Calculated properties

## lutetium molybdenum oxide Lu$_{2}$Mo$_{3}$O$_{12}$ (space group Fmm2)
r2SCAN+D4 results
volume: 15.6 Å³ per atom

## Y3Au3Sb4 (space group I-43d)
GLLB-SC results
calculated excess of the least direct gap over the band gap in GLLB-SC: 0.14 eV

## Mo3Zn (space group Pm-3n)
DFT-r2SCAN results
shear modulus: 104 GPa
Young's modulus: 272 GPa

## K2HfO3 (space group P63/mcm)
DFT-r2SCAN results
calculated band gap: 3.49 eV

## lithium nickel fluoride Li$_{5}$Ni$_{2}$F$_{12}$ (space group C2)
r2SCAN+U results
remark: the magnetic order is undecided
net magnetic moment: 0.05 μB per atom

## ZnGe5As2 (space group P2)
r2SCAN+rVV10 results
formation energy: -0.09 eV per atom

## intermetallic CeNi$_{6}$In$_{3}$ (space group P6/mmm)
DFT-PBE results
density: 8.62 g/cm³
energy above competing phases: 109 meV/atom
cohesive energy: 4.17 eV/atom
states at Fermi level: 1.03 per eV per atom

## lithium chromium vanadium oxide LiCrV$_{6}$O$_{8}$ (space group P2/m)
r2SCAN+U results
volume: 9.6 Å³ per atom

## sodium silver chromium oxide Na$_{3}$AgCrO$_{5}$ (space group P2$_{1}$/m)
r2SCAN+U results
net magnetic moment: 0.00 μB per atom

## niobium chromium hydride NbCrH$_{7}$ (space group C2/c)
DFT-r2SCAN results
volume: 9.3 Å³ per atom

## H4 I5 N1 Sn2 (space group I222)
DFT-r2SCAN results
volume: 37.2 Å³ per atom

## nickel actinium oxide NiAc$_{2}$O$_{4}$ (space group I4/mmm)
r2SCAN+U results
density: 9.38 g/cm³
energy above competing phases: -21 meV/atom